Simulation summary

r2SCAN+U gives Ba6Cm2Mo3O18 (space group P-1) an energy above the convex hull of competing phases of 27 meV per atom.
DFT-r2SCAN gives V6CN (space group P-1) an energy above the convex hull of competing phases of 49 meV per atom and a DOS at the Fermi level of 0.50 per eV per atom.
r2SCAN+rVV10 predicts that Na3AlTe3 (space group Pnma) has an energy above the convex hull of competing phases of -19 meV per atom.
DFT-r2SCAN gives Ca2CuO3 (space group Immm) an energy above the convex hull of competing phases of -7 meV per atom.
DFT-r2SCAN gives BaHf6N9 (space group R-3) an energy above the convex hull of competing phases of 81 meV per atom and a DOS at the Fermi level of 0.36 per eV per atom.
r2SCAN+rVV10 predicts that Cs6Tl2YTe4F23 (space group P2/m) has an energy above the convex hull of competing phases of 114 meV per atom.
DFT-HSE06 gives Ga2Al5IrO12 (space group R3) (remark: with spin-orbit coupling) an energy above the convex hull of competing phases of 61 meV per atom.
r2SCAN+rVV10 gives NaHgZn2InTe5 (space group P212121) an energy above the convex hull of competing phases of 31 meV per atom.
DFT-r2SCAN predicts that FeGe16Si6O44(PO4) (space group P1) has an energy above the convex hull of competing phases of 60 meV per atom.
DFT-r2SCAN predicts that MgIn10Se10S6 (space group R3m) has an energy above the convex hull of competing phases of 32 meV per atom.
DFT-HSE06 gives K7NaSn8O12 (space group R3) an energy above the convex hull of competing phases of 21 meV per atom.
r2SCAN+rVV10 gives Pb35Bi2Ti11O72 (space group Pm) (remark: with spin-orbit coupling) an energy above the convex hull of competing phases of 131 meV per atom.
DFT-r2SCAN predicts that KPt5 (space group P6/mmm) (remark: with spin-orbit coupling) has an energy above the convex hull of competing phases of 41 meV per atom.
r2SCAN+rVV10 gives ordered Ga0.2Al0.8As (space group Cmc21) an energy above the convex hull of competing phases of 5 meV per atom.
DFT-PBEsol gives NaTi3Ru2IrAlBi (space group I-4m2) an energy above the convex hull of competing phases of 81 meV per atom and a DOS at the Fermi level of 0.48 per eV per atom.
DFT-r2SCAN gives GeAs2O5 (space group P21) an energy above the convex hull of competing phases of 56 meV per atom.